We ran ωB97M-V/SMD//B3LYP-D4 with no outer waters on the aqueous conversion of [Sn(NH3)(OH)(H2O)2]⁺ (distorted seesaw, singlet) to [Sn(NH3)(OH)(H2O)3]⁺ (square pyramidal, singlet) (stoichiometry completed with H₂O(l)) (remark: not checked against measurements) and found that its standard ΔG at 25 °C is 16.3 kJ/mol.
When gaseous GeMe2Br (name: bromodimethylgermanium) is calculated with binary-encounter-Bethe (BEB) theory on Hartree-Fock orbitals with an ωB97M-V threshold (remark: this method missed its lab check), the maximum total ionisation cross section by electron impact is 13.4 Å².
We ran BEEF-vdW on rev-vdW-DF2 geometries on an ordered monolayer of the thiol C18H38S (R-SH → RS* + ½ H2, R = octadecyl) on pristine Al(111) (1-molecule cell, 4.84 molecules/nm²) (remark: not checked against measurements; a thicker slab binds a little more weakly) and found that its monolayer formation energy per molecule from the uncoated substrate and the vapor (negative values favorable) is -1.94 eV.
We ran rev-vdW-DF2 on the elementary step Hf(NH2)Br4* → HfBr4* + NH2* on HfN(100) with mixed Hf/N termination (remark: this method puts whole depositions too far uphill) and found that its ΔE_rxn (species adsorbed separately) is 0.09 eV.
We ran DFT-LDA on Pca2₁ Hf0.5Zr0.5O2 with Ga on 6.25% and P on 6.25% of the cation sites (unstressed, disorder represented by a single Hf14Zr14Ga2P2O64 quasirandom cell) and found that its average clamped static dielectric constant is 23.3, its clamped static relative permittivity along a (long axis) is 19.8, its static relative permittivity ε_r along the b axis at constant strain is 24.1 and its static dielectric constant along the polar c axis at fixed strain is 26.0.
We ran ωB97M-V//ωB97X-D3(BJ) on the gas-phase protolysis Sc(Me-amd)Cp2 + HCOOH → Sc(Me-amd)(HCOO)Cp + CpH (Me-amd: N,N'-dimethylacetamidinate) (remark: this method missed its lab check on transition metals' reaction enthalpies) and found that its heat of reaction ΔH at 298 K is -39.8 kJ/mol, its reaction Gibbs free energy (T = 100 °C, p = 1 bar) is -42.8 kJ/mol, its reaction Gibbs free energy (T = 200 °C, p = 1 bar) is -43.7 kJ/mol, its reaction Gibbs free energy (T = 300 °C, p = 1 bar) is -44.5 kJ/mol and its reaction Gibbs free energy (T = 400 °C, p = 1 bar) is -45.2 kJ/mol.
We ran HSE06 hybrid DFT on a Cd atom occupying a Zr lattice site in baddeleyite (O2Zr) (charge -1, spin 1/2, about C1 symmetry, nucleus: Cd with 7 O at 2.16 to 2.48 Å, part of the defect, 2.48 Å from the atom with the most spin) (remark: this charge is never the stable one; the isotropic part lacks core polarization) and found that its Fermi contact coupling constant of ¹¹¹Cd is 132 MHz and its anisotropic ¹¹¹Cd hyperfine coupling constant b (A∥ = a + 2b) is -10.9 MHz.
We ran PBEsol ΔSCF on r2SCAN+rVV10 geometries on a surface Pd atom (bonded to H and 9 Pd, and to Cl of the adsorbate; 0.1 Å above the adsorbate-free surface's top heavy atom) beside reacted HCl (split into Cl (on Pd) and H (on Pd)) on bare Pd(111) (coverage 0.95 per nm²) (remark: other products may be lower) and found that its Pd 3d5/2 binding energy (referenced to the Fermi level, calibrated to one measured line) is 335.08 eV and its Pd 3d5/2 binding energy shift relative to the substrate peak is -0.01 eV.
When a phosphorus vacancy near the interface of HfO2 with the In-terminated (001) surface of InP (distance into InP from interface 1 of 8.0 Å, interface 1 being the upper (001) face of InP with cation termination, against HfO2, neighbours 4 In) is calculated with r2SCAN meta-GGA (remark: one site in one model; not converged with the cell's size; the same calculation in HSE06 missed its lab check), the +1/-1 trap level above the InP valence band edge is 0.76 eV.
When a Ga atom (bonded to 4 O at 1.82 to 1.89 Å) (the 4th highest in coupling of 4 such) in a-InGaO (In:Ga = 1:5) (pristine, quenched model 4) is calculated with LAK on r2SCAN geometries (remark: such values missed their lab check; a learned potential made the glass), the C_Q (e²qQ/h) of ⁷¹Ga is -11.5 MHz.
We ran PBEsol ΔSCF on r2SCAN+rVV10 geometries on a C atom (bonded to O and 2 C) of intact adsorbed acetylacetone (enol) on clean (10-10)-oriented GaN surface (adsorbate coverage of 1.01 per nm²) (remark: not checked against measurements; at best metastable, as a reacted form is lower; less sure, as electrons probably drifted into a level that the hole pulls down) and found that its ΔBE(C 1s) vs. C bound to O and 2 C in Hacac(g), with bonds of 1.25, 1.43 and 1.50 Å to heavy atoms is -1.06 eV.
We ran PBE0-D3(BJ)/SMD//B3LYP-D4 on Si-Si scission by F⁻(aq) (Si model cluster: Si(SiH3)(OH)2-SiH3) (+1 explicit H2O, [etchant] = 1 M, associative route) (remark: this method missed its lab check; the change with temperature is unreliable; with so few waters the barrier may be far off) and found that its log10 of the per-bond transition state theory rate in s⁻¹ at 80 °C in 1 M etchant is 8.6.
When a Ge atom occupying a Si lattice site neighboring a Hf atom occupying a Si lattice site in β-N4Si3 (charge -1, spin 1/2, about C1 symmetry, nucleus: Si with 4 N at 1.65 to 1.74 Å, 3.09 Å from the atom with the most spin) is calculated with HSE06 hybrid DFT (remark: this charge is never the stable one; the isotropic part lacks core polarization), the isotropic hyperfine interaction with the ²⁹Si nucleus is -56.3 MHz and the anisotropic part b of the silicon-29 hyperfine interaction (where A∥ = a + 2b) is -2.95 MHz.
When the vapor-phase conversion of RuHCl(CO)3 and SiH4 into RuH2(CO)3 and SiH3Cl by exchange of ligands is calculated with transition-state theory with Eckart tunneling on PBE0-D3(BJ)//ωB97X-D3(BJ) (remark: not checked against measurements; overstated, as the saddle lies below the reactants), the decadic logarithm of the reaction rate constant in cm³ per molecule per second at 100 °C in the high-pressure limit is -14.4, the decadic logarithm of the reaction rate constant in cm³ per molecule per second at 200 °C in the high-pressure limit is -14.3, the decadic logarithm of the reaction rate constant in cm³ per molecule per second at 300 °C in the high-pressure limit is -14.2 and the decadic logarithm of the reaction rate constant in cm³ per molecule per second at 400 °C in the high-pressure limit is -14.1.
When a 6-atom Sn cluster on Rh(111) (lowest form found, unreacted with the surface) is calculated with DFT (PBEsol) (remark: the same calculation in r2SCAN+rVV10 missed its lab check; a larger cell may hold a lower, longer shape), the −E_form per atom of the adsorbed cluster, relative to isolated adatoms (positive = stable) is 0.07 eV, the single-atom removal energy, referenced to an isolated adatom on the surface is 0.01 eV, the E_4 + E_2 − E_N (adsorbed clusters, N the total number of atoms) is -0.04 eV and the E_3 + E_3 − E_N (adsorbed clusters, N the total number of atoms) is 0.00 eV.
We ran r2SCAN meta-GGA on Cu (#225) (under uniaxial strain perpendicular to (111), in-plane lattice parameters fixed) (remark: past the first instability in r2SCAN) and found that its effective elastic modulus of the slowest sound wave at tensile strain ε = 15% is -1.2 GPa.